Calculated properties

gas-phase reaction GaMe2(StBu) → GaMe2 + StBu / PBE0-D3(BJ) (remark: not checked against measurements) / bond dissociation enthalpy at 298 K 344.9 kJ/mol / reaction entropy at 298 K and 1 bar 179 J/(mol K)
hexagonal GaN, Re_Ga / r2SCAN (remark: the spin is unsure) / local moment on the Re atom (charge +2, in its PAW sphere) 1.49 μB / local moment on the Re atom (charge +1, in its PAW sphere) 0.80 μB
N on O's site in amorphous InGaZnO4 of low density (4.75 g/cm³), at an O site originally bonded to Ga at 1.86 Å, Zn at 1.96 Å, Zn at 2.00 Å, Zn at 2.07 Å / HSE06 (relaxed in HSE06) (remark: a learned potential made the glass; not checked against measurements, and a related check on crystals missed; one site in one model) / effective correlation energy U 0.43 eV
O-deficient, Gd-doped monoclinic HfO2 (P21/c), 6.25% of cation sites holding Gd and 1.56% of O sites empty for charge neutrality, lattice-matched to the polar phase's (001) plane under +2% biaxial strain, own minimum-energy orientation, cation disorder from a single Hf30Gd2O63 SQS / PBEsol (remark: not checked against measurements) / shortest edge of the pseudocubic cell 5.137 Å / middle edge of the pseudocubic cell 5.151 Å / longest edge of the pseudocubic cell 5.352 Å
Si(100)-(2×1) slab fully Cl-capped at the dimers, one Cl per dimer atom, etch step (*Si)2GeCl2 + HCl(g) → (*Si)GeCl3 + *SiH (HCl breaking the Ge-Si back bond; once the site has reacted with 1 Cl2; Ge in place of the reacting Si atom), 1.18 nm² slab cell / rev-vdW-DF2//r2SCAN+rVV10 (remark: r2SCAN+rVV10 missed its lab check on barriers; a lower path may exist; includes the strain of a crowded layer) / activation barrier (from the adsorbed state) 1.57 eV / transition-state energy (relative to the separated reactants) 1.29 eV / reverse barrier 1.86 eV
gaseous BF2Cl, name: chlorodifluoroborane / binary-encounter-Bethe (BEB) theory on Hartree-Fock orbitals with an ωB97M-V threshold (remark: not checked against measurements) / total electron-impact ionization cross section at 15 eV 0.254 Å² / total electron-impact ionization cross section at 20 eV 1.13 Å² / total electron-impact ionization cross section at 30 eV 3.04 Å² / total electron-impact ionization cross section at 50 eV 5.03 Å² / total electron-impact ionization cross section at 70 eV 5.74 Å² / total electron-impact ionization cross section at 100 eV 5.94 Å²
interstitial N2 molecule in amorphous In-Ga-Zn oxide (In:Ga:Zn = 2:1:1), EF = E_CBM, with respect to N2(g), site bordering a void, geometry at charge 0: N2 molecule, both N atoms without metal bonds / DD-PBE0 (remark: a learned potential made the glass; not checked against measurements; without dispersion; one site in one model) / formation energy (charge 0) 1.41 eV
amorphous indium gallium zinc oxide with an atomic ratio of In:Ga:Zn = 3:1:2, Zn atom (neighbours O at 1.92, 1.98 and 2.03 Å; H at 1.71 Å; nearest metal In at 2.88 Å; 1.71 Å from the defect) at an O vacancy holding one H (charge +1; as H on metal; the missing O was bonded to 2 In, 1 Ga and 1 Zn; nearest metals Zn at 2.0 Å, In at 2.1 Å, Ga at 2.3 Å, In at 2.5 Å and Zn at 3.2 Å) / r2SCAN (remark: not checked against measurements; a learned potential made the glass; without the cell's charged background, about 0.2 eV higher per unit of positive charge; with the core hole its sign may differ) / initial-state Zn 1s binding-energy shift (relative to its element's mean in the defect-free film) 0.84 eV / initial-state Zn 1s binding-energy shift (relative to the same atom without the defect) 0.58 eV
TiSi (space group Pnma, No. 62), F_i diffusion, highest-lying saddle-point configuration for fluorine migration in the [010] direction, with 1 Si and 2 Ti beside the migrating atom / r2SCAN / shortest F-Si distance 1.73 Å / shortest F-Ti distance 1.99 Å / distance of F from the nearest ideal Si site 1.42 Å / length of F's hop 1.59 Å
zinc-blende GaAs (space group F-43m), interstitial Li, charge +1, atom: Li with 4 As at 2.50 Å and 6 Ga at 2.89 Å, part of the defect / r2SCAN / Bader charge of Li (ground state) 0.84 e
gas-phase reaction LaCp2(CF3) → LaCp2 + CF3 / a collision-limit estimate on PBE0-D3(BJ) (remark: not checked against measurements) / log10 of an upper bound on the high-pressure rate constant in s⁻¹ (200 °C) -16.6 / log10 of an upper bound on the high-pressure rate constant in s⁻¹ (300 °C) -10.5 / log10 of an upper bound on the high-pressure rate constant in s⁻¹ (400 °C) -6.3
elementary step CHCHCHCHCCHC* + O* → CHCCHCHCCHC* + OH* on Ru(10-11) / harmonic transition-state theory on r2SCAN+rVV10//rev-vdW-DF2 (remark: the same calculation in rev-vdW-DF2 missed its lab check on barriers) / log10 of the forward rate constant in s⁻¹ (200 °C, per site at unit coverages) -1.2 / log10 of the forward rate constant in s⁻¹ (300 °C, per site at unit coverages) 1.4 / log10 of the forward rate constant in s⁻¹ (400 °C, per site at unit coverages) 3.2 / log10 of the backward rate constant in s⁻¹ (300 °C, per site at unit coverages) 1.3